Simulation summary

A (101)-oriented surface of TiHfSi (P4/nmm, #129) (9.9 Å thick layer) was studied in HSEsol+SOC, where its electronic DOS in a window of about ±0.2 eV centered on the Fermi energy equals 0.700 states/eV per atom.
Within PBEsol+DMFT, a (010)-oriented surface of NiTaP (Pnma, #62) (3.6 Å thick layer) is found to have a maximum dynamically screened moment of a d shell in the paramagnetic state of 0.045 μB, an instantaneous d-shell moment (maximum over sites) of 1.011 μB and a quasiparticle mass renormalisation of 1.105.
A (100)-oriented surface of β-CrRbCl$_{3}$ (12.0 Å thick layer) was studied in AM05 (remark: not the ground state), where its E$_{vac}$ − E$_{VBM}$ equals 3.27 eV.
Within DFT (r2SCAN), SnSrF$_{6}$ (Fm-3m, #225) is found to have a formation enthalpy of -3.32 eV/atom.